Simulation summary

Calculations on GaInS2Se (space group Cm, No. 8) ((001) in-plane biaxial strain of +0.75%) with r2SCAN yield a frequency of the lowest Γ-point optical mode (negative values denote imaginary frequencies) of 37.89 cm^-1.
Calculations on ZnTi3C (space group Pm-3m, No. 221) with SG4 yield a frequency of the lowest Γ-point optical mode (negative values denote imaginary frequencies) of 164.2 cm^-1.
With PET-MAD-S 1.6 (machine-learned potential), we obtain for Ga5B3P8 (space group R3m, No. 160) a frequency of the lowest Γ-point optical mode (negative values denote imaginary frequencies) of 51.30 cm^-1, an orientation-averaged phonon thermal conductivity at 300 K of 34.66 W/m-K, a phonon thermal conductivity κph in the plane normal to c at 300 K of 37.34 W/m-K, a phonon thermal conductivity along the c-axis at 300 K of 29.31 W/m-K and an orientation-averaged phonon thermal conductivity at 300 K for isotopically pure material of 36.75 W/m-K.
Calculations on TiMo2C3 (space group I4/mmm, No. 139) with PET-OMAD-S (machine-learned potential) yield a frequency of the lowest Γ-point optical mode (negative values denote imaginary frequencies) of 125.2 cm^-1.
With PET-MAD-S 1.6 (machine-learned potential), we obtain for W2Ca3N6 (space group I4/mmm, No. 139) a frequency of the lowest Γ-point optical mode (negative values denote imaginary frequencies) of -36.92 cm^-1.
Calculations on PdPtZr2 (space group Cmmm, No. 65) with PET-MAD-S 1.6 (machine-learned potential) yield a frequency of the lowest Γ-point optical mode (negative values denote imaginary frequencies) of 22.81 cm^-1.
Calculations on Ru2VTa (space group P4/mmm, No. 123) (keeping the ZrVRu2 lattice) with PBEsol yield a frequency of the lowest Γ-point optical mode (negative values denote imaginary frequencies) of 54.53 cm^-1.
With r2SCAN, we obtain for BiTlAg2I4Br2 (space group P1, No. 1) a frequency of the lowest Γ-point optical mode (negative values denote imaginary frequencies) of 21.19 cm^-1, an average electronic part of the relative permittivity of 5.142 and a mean long-wavelength refractive index of 2.268.
Calculations on GaAu3Ca2 (space group Pmm2, No. 25) (keeping the Ba2Au3Ga lattice) with HSE06 yield a frequency of the lowest Γ-point optical mode (negative values denote imaginary frequencies) of 24.37 cm^-1.
Calculations on AuNi2Sn (space group P4/mmm) with HSE12+SOC yield a frequency of the lowest Γ-point optical mode (negative values denote imaginary frequencies) of 73.30 cm^-1.
With PET-OMAD-S (machine-learned potential), we obtain for cobalt monogermanide (space group Pnma, No. 62) (-3% equibiaxial strain in (010), other strain components zero) a frequency of the lowest Γ-point optical mode (negative values denote imaginary frequencies) of 114.4 cm^-1.
With BEEF-vdW, we obtain for ZrTiTe4 (space group P2/m) a frequency of the lowest Γ-point optical mode (negative values denote imaginary frequencies) of 49.17 cm^-1.
With r2SCAN, we obtain for LaNiGe2Sn (space group I4mm, No. 107) a frequency of the lowest Γ-point optical mode (negative values denote imaginary frequencies) of 85.88 cm^-1.
Calculations on Sn2TiSe6 (space group P-31m, No. 162) (keeping the TiSn2S6 lattice) with LDA yield a frequency of the lowest Γ-point optical mode (negative values denote imaginary frequencies) of -34.30 cm^-1.
Calculations on AlScNAs (space group R3m, No. 160) (keeping the GaAlNAs lattice) with PBEsol yield a frequency of the lowest Γ-point optical mode (negative values denote imaginary frequencies) of -29.82 cm^-1.
With LDA, we obtain for Sr4SeTe3 (space group Cmmm) a frequency of the lowest Γ-point optical mode (negative values denote imaginary frequencies) of 51.39 cm^-1, an average electronic part of the relative permittivity of 6.286 and a mean long-wavelength refractive index of 2.507.